{"formula": "monoclinic Hf16Ni31HgAl16", "sg": "Cm", "xc": "DFT-r2SCAN", "formation energy [eV/atom]": -0.60}